[r2SCAN on HSE06 geometries] MgO (magnesium monoxide), F on the O site paired with a missing Mg atom, charge +2, spin 3/2, about C2v symmetry, nucleus: Mg with 6 O at 2.00 to 2.25 Å, 2.25 Å from the atom with the most spin, mean of 2 alike (remark: HSE06, which gave the structure, may spread the hole too far): quadrupole coupling eQVzz/h of ²⁵Mg = 4.19 MHz, net spin on the atom (in its Voronoi cell) = 0.004 electrons